r2SCAN predicts that CsHf2Zr4Si3Te6 [C2/m] has a mass density of 5.54 g/cm3, an energy above the convex hull of competing phases of 66 meV per atom, an atomisation energy per atom of 4.99 eV/atom and a N(E_F) of 0.24 per eV per atom.
r2SCAN predicts that TiMoRe2 [R3m] has a mass density of 14.25 g/cm3, an atomisation energy per atom of 6.66 eV/atom and a N(E_F) of 0.428 per eV per atom.
As measured, Ni2O3 (phase not stated) has a density of 4.83 g/cm³. r2SCAN+U gives Ni2O3 [R-3] a mass density of 6.04 g/cm3.
r2SCAN gives FeCoNi2 [Pmmn] a mass density of 8.90 g/cm3, an energy above the convex hull of competing phases of 42 meV per atom, an atomisation energy per atom of 4.76 eV/atom and a N(E_F) of 0.45 per eV per atom.
r2SCAN+U predicts that CsCrTiV2O8 [Cm] has a mass density of 5.02 g/cm3.
r2SCAN predicts that Be2GaVO6 [P-1] has a mass density of 4.44 g/cm3, an energy above the convex hull of competing phases of 105 meV per atom and an atomisation energy per atom of 5.70 eV/atom.
r2SCAN+rVV10 gives Li3InSn2 [Cmcm] a mass density of 4.84 g/cm3, an energy above the convex hull of competing phases of 56 meV per atom, an atomisation energy per atom of 2.69 eV/atom and a N(E_F) of 0.23 per eV per atom.
r2SCAN+rVV10 gives Ga2Ge3Se [I-4m2] a mass density of 5.19 g/cm3, an energy above the convex hull of competing phases of 18 meV per atom and an atomisation energy per atom of 3.70 eV/atom.